Calculated properties

Zn4Mg2S5Se (Cm)
functional: r2SCAN
unit cell dimension a: 14.47 angstrom
lattice parameter b: 3.906 angstrom
unit-cell parameter c: 9.310 angstrom

Ni4TiMg3 (P4/mmm), (110) surface, 8.4 Å thick film
functional: PET-OMat-S (machine-learned potential)
E_surf: 1.4 J/m²

Sr2MgTeO6 (C2/m), Se substituting for O (5-fold site), 1 in 24
functional: HSE06
ΔE_sub: 5.1 eV

Nb3Te4 (P63/m), Au replacing Nb (AuNb), 1 out of 12
functional: TM
mean density of states in a window of roughly ±0.4 eV centred on E_F: 0.450 states/eV per atom

VZr4CN4 (Cm), Hf replacing Zr (Hf_Zr) (site 4 of 4), 1 out of 12
functional: r2SCAN
unit cell dimension a: 5.553 angstrom
lattice parameter b: 3.207 angstrom
unit-cell parameter c: 13.04 angstrom
mean dopant–neighbour distance over the 6 closest atoms: 2.253 angstrom
ΔV/V (per-atom volumes): -0.267 %

InLiFr2Cl6 (Fm-3m), neutral Cl vacancy defect (VCl), 30 atoms/cell
functional: HISS
calculated maximum bandgap in the neighbourhood of the Fermi energy: 2.454 eV
calculated energy gap between occupied and unoccupied states: 1.466 eV
total magnetization of the cell: 1 μB
highest spin magnetic moment among all atomic sites: 0.318 μB

Pd2BaGe (P63/mmc), neutral Pd vacancy defect (VPd), 32 atoms/cell
functional: r²SCAN+SOC
mean density of states in a window of roughly ±0.4 eV centred on E_F: 0.552 states/eV per atom

ditantalum silicide (I4/mcm), K replacing Ta (KTa), 1 out of 16
functional: r2SCAN
ΔE_sub: 6.0 eV